According to harmonic transition-state theory on rev-vdW-DF2, the reaction HCOOH* → HCO* + OH* on Ir(211) precovered with 1.6 (MeCp) per nm² (1.82 nm² cell) (remark: this method missed its lab check on clean surfaces' barriers) has a log10 of the forward rate coefficient in s⁻¹ at 200 °C of 7.3, a log10 of the forward rate coefficient in s⁻¹ at 300 °C of 8.0, a log10 of the forward rate coefficient in s⁻¹ at 400 °C of 8.6 and a log10 of the reverse reaction rate per site in s⁻¹ at unit coverages and 300 °C of 0.5.
At the harmonic transition-state theory on rev-vdW-DF2 level, the decomposition of surface-bound H₂ to 2 surface-bound hydrogen atoms on Rh(211) already carrying 5.6 Cl per nm² (surface cell area 1.07 nm²) (remark: this method missed its lab check on clean surfaces' barriers) shows a log10 of the forward rate coefficient in s⁻¹ at 200 °C of 13.0, a log10 of the forward rate coefficient in s⁻¹ at 300 °C of 13.1, a log10 of the forward rate coefficient in s⁻¹ at 400 °C of 13.1, a log10 of the reverse reaction rate per site in s⁻¹ at unit coverages and 300 °C of 9.1 and a log10 of the unblocked reaction probability per gas-surface encounter at 300 °C (no blocking by the layer) of -0.1.
At the harmonic transition-state theory on rev-vdW-DF2 level, the dissociation of adsorbed CoH(PF₃)₃ into adsorbed Co(PF₃)₃ and H on the Co/Si-terminated CoSi₂(110) surface (remark: this method missed its lab check on barriers) shows a log10 of the forward rate coefficient in s⁻¹ at 200 °C of 11.1, a log10 of the forward rate coefficient in s⁻¹ at 300 °C of 11.6, a log10 of the forward rate coefficient in s⁻¹ at 400 °C of 11.9 and a log10 of the reverse reaction rate per site in s⁻¹ at unit coverages and 300 °C of 9.3.
At the harmonic transition-state theory on optB88-vdW//rev-vdW-DF2 level, the reaction RuCp2* → Ru(cyclo[CCHCHCHCH])(Cp)* + H* on Ru(10-15) precovered with 8.9 CO per nm² (1.69 nm² cell) (remark: the same calculation in rev-vdW-DF2 missed its lab check on clean surfaces' barriers; an adsorbate's ring lies on the surface, and has nearly left its metal; may be too fast, as any rise to the separated fragments isn't counted) shows a log10 of the forward rate coefficient in s⁻¹ at 200 °C of 2.6, a log10 of the forward rate coefficient in s⁻¹ at 300 °C of 4.5 and a log10 of the forward rate coefficient in s⁻¹ at 400 °C of 5.8.
At the harmonic transition-state theory on optB88-vdW//rev-vdW-DF2 level, the elementary step CH₃CH(CH₃)CH₃* → CH₃CH(CH₂)CH₃* + H* on the Al/Cu-terminated θ-CuAl₂(101) surface (remark: the same calculation in rev-vdW-DF2 missed its lab check on barriers) shows a log10 of the forward rate coefficient in s⁻¹ at 200 °C of -4.4, a log10 of the forward rate coefficient in s⁻¹ at 300 °C of -1.5, a log10 of the forward rate coefficient in s⁻¹ at 400 °C of 0.5, a log10 of the reverse reaction rate per site in s⁻¹ at unit coverages and 300 °C of 0.6 and a base-10 logarithm of the reactive sticking coefficient at 300 °C of -13.1.
According to harmonic transition-state theory on optB88-vdW//rev-vdW-DF2, the reaction [CH3][N]1[Si]2[N]([CH3])[C]12[CH3]* → cyclo[C(CH3)(NCH3)N(CH3)Si]* on Ni/Si-terminated NiSi(010) (axes b < a < c) (remark: the same calculation in rev-vdW-DF2 missed its lab check on barriers; further bonds break past the saddle) has a log10 of the forward rate coefficient in s⁻¹ at 200 °C of 7.2, a log10 of the forward rate coefficient in s⁻¹ at 300 °C of 7.8 and a log10 of the forward rate coefficient in s⁻¹ at 400 °C of 8.2.
At the harmonic transition-state theory on RPBE//rev-vdW-DF2 level, the reaction CH2CH2N(CH2)CH2* → CH2CHN(CH2)CH2* + H* on Al-terminated Ni2Al3(10-11) shows a log10 of the forward rate coefficient in s⁻¹ at 200 °C of 4.0, a log10 of the forward rate coefficient in s⁻¹ at 300 °C of 5.6, a log10 of the forward rate coefficient in s⁻¹ at 400 °C of 6.8 and a log10 of the reverse reaction rate per site in s⁻¹ at unit coverages and 300 °C of 4.5.
According to harmonic transition-state theory on rev-vdW-DF2, MoF₅* dissociation to MoF₄* + F* on CO/Mo(110) with 10.7 CO species/nm² (surface cell area 1.12 nm²) (remark: this method missed its lab check on clean surfaces' barriers; may be too fast, as any rise to the separated fragments isn't counted) has a log10 of the forward rate coefficient in s⁻¹ at 200 °C of 9.5, a log10 of the forward rate coefficient in s⁻¹ at 300 °C of 10.0 and a log10 of the forward rate coefficient in s⁻¹ at 400 °C of 10.3.
According to harmonic transition-state theory on RPBE//rev-vdW-DF2, the reaction SiH3N(CH3)2* → SiH2N(CH3)2* + H* on Si-terminated MnP-type RhSi(011) (axes b < a < c) precovered with 12.6 Si per nm² (1.58 nm² cell) (remark: the search may have missed a lower arrangement of the layer; may be too fast, as any rise to the separated fragments isn't counted; the reactant is unbound in this method, so this means little) has a log10 of the forward rate coefficient in s⁻¹ at 200 °C of 7.6, a log10 of the forward rate coefficient in s⁻¹ at 300 °C of 8.3 and a log10 of the forward rate coefficient in s⁻¹ at 400 °C of 8.9.
According to harmonic transition-state theory on rev-vdW-DF2, the reaction Ni(Me-amd)2* → Ni(Me-amd)* + Me-amd* on Al/Ni-terminated NiAl(110) precovered with 11.0 H per nm² (1.64 nm² cell, Me-amd: N,N'-dimethylacetamidinate) (remark: this method missed its lab check on clean surfaces' barriers; the barrier may be far too high, as the path may not begin at the reactant's lowest pose; may be too fast, as any rise to the separated fragments isn't counted) has a log10 of the forward rate coefficient in s⁻¹ at 200 °C of 0.0, a log10 of the forward rate coefficient in s⁻¹ at 300 °C of 2.4, a log10 of the forward rate coefficient in s⁻¹ at 400 °C of 4.1 and a log10 of the unblocked reaction probability per gas-surface encounter at 300 °C (no blocking by the layer) of 0.0.
According to harmonic transition-state theory on optB88-vdW//rev-vdW-DF2, the reaction RuO4* → RuO3* + O* on Al/Ru-terminated RuAl(110) (remark: the same calculation in rev-vdW-DF2 missed its lab check on barriers; it probably has a faster way to split; further bonds break past the saddle) has a log10 of the forward rate coefficient in s⁻¹ at 200 °C of 10.4, a log10 of the forward rate coefficient in s⁻¹ at 300 °C of 11.0, a log10 of the forward rate coefficient in s⁻¹ at 400 °C of 11.4, a log10 of the reverse reaction rate per site in s⁻¹ at unit coverages and 300 °C of 10.6 and a base-10 logarithm of the reactive sticking coefficient at 300 °C of 0.0.
At the harmonic transition-state theory on optB88-vdW//rev-vdW-DF2 level, Mo(CO)* dissociation to Mo* + CO* on the Mo/N-terminated (001) surface of β-Mo₂N (remark: the same calculation in rev-vdW-DF2 missed its lab check on barriers; an earlier saddle may be higher) shows a log10 of the forward rate coefficient in s⁻¹ at 200 °C of 10.4, a log10 of the forward rate coefficient in s⁻¹ at 300 °C of 11.0, a log10 of the forward rate coefficient in s⁻¹ at 400 °C of 11.3 and a log10 of the reverse reaction rate per site in s⁻¹ at unit coverages and 300 °C of 11.7.
According to harmonic transition-state theory on RPBE//rev-vdW-DF2, CH₂CH* dissociation into CH₂* + CH* on the silicon-terminated (210) surface of HfSi (b < c < a setting) has a log10 of the forward rate coefficient in s⁻¹ at 200 °C of -4.4, a log10 of the forward rate coefficient in s⁻¹ at 300 °C of -1.3, a log10 of the forward rate coefficient in s⁻¹ at 400 °C of 0.9 and a log10 of the reverse reaction rate per site in s⁻¹ at unit coverages and 300 °C of -1.2.
At the harmonic transition-state theory on optB88-vdW//rev-vdW-DF2 level, the elementary step TaI* → Ta* + I* on the Si-terminated TaSi₂(101̄2) surface bearing 15.7 pre-adsorbed Si per nm² (surface cell area 1.53 nm²) (remark: the same calculation in rev-vdW-DF2 missed its lab check on clean surfaces' barriers; the surface itself rearranges; the layer rearranges into a lower form than its reference; counts from the reactant's rearranged layer; the top may be too high, as its layer is in a higher form than the reactant's; the layer is metastable) shows a log10 of the forward rate coefficient in s⁻¹ at 200 °C of 1.9, a log10 of the forward rate coefficient in s⁻¹ at 300 °C of 3.7 and a log10 of the forward rate coefficient in s⁻¹ at 400 °C of 4.9.
According to harmonic transition-state theory on optB88-vdW//rev-vdW-DF2, the dissociation of adsorbed CH₃CH₂CH₂C into adsorbed CH₃CH₂CHC and H on Mo/Si-terminated tetragonal MoSi₂(110) (remark: the same calculation in rev-vdW-DF2 missed its lab check on barriers) has a log10 of the forward rate coefficient in s⁻¹ at 200 °C of 7.4, a log10 of the forward rate coefficient in s⁻¹ at 300 °C of 8.5, a log10 of the forward rate coefficient in s⁻¹ at 400 °C of 9.3 and a log10 of the reverse reaction rate per site in s⁻¹ at unit coverages and 300 °C of 10.0.
According to harmonic transition-state theory on optB88-vdW//rev-vdW-DF2, the elementary step CH₃N* → CH₂N* + H* on the Al/Cu-terminated η2-CuAl(001) surface, with cell axes ordered b < c < a (remark: the same calculation in rev-vdW-DF2 missed its lab check on barriers) has a log10 of the forward rate coefficient in s⁻¹ at 200 °C of 9.7, a log10 of the forward rate coefficient in s⁻¹ at 300 °C of 10.2, a log10 of the forward rate coefficient in s⁻¹ at 400 °C of 10.5 and a log10 of the reverse reaction rate per site in s⁻¹ at unit coverages and 300 °C of 10.8.